Calculated properties

DFT (LDA) predicts that a (100)-oriented surface of NaAsS2 (C2/c) (13.2 Å film) has an ionization potential of 5.3 eV. r²SCAN+rVV10 predicts that a nanosheet of YTeBr (Pmmn) (2 layers) has an ionization potential of 5.7 eV. DFT (r2SCAN) predicts that the (11-20) surface of CsAuF6 (R-3m) (16.1 Å film) has an ionization potential of 9.2 eV. DFT (r2SCAN) gives a (010)-oriented surface of CaSn2Te3 (Immm) (9.4 Å film) an ionization potential of 4.2 eV. WC gives a (0001)-oriented surface of KCaBr3 (R-3) (14.3 Å film) an ionization potential of 7.5 eV. TASK gives a sheet of AcSbOSe2 (P4/nmm) (2 layers) an ionization potential of 5.0 eV. PBEsol+D3(BJ) predicts that Se substituting for Te (site 2 of 6) in a sheet of Bi5SbS3Te6 (1 in 12) (remark: doubtful) has an ionization potential of 5.0 eV. r²SCAN+D3(BJ)-ATM predicts that the (100) surface of Ca2MgSe3 (Immm) (4.0 Å film) has an ionization potential of 5.1 eV.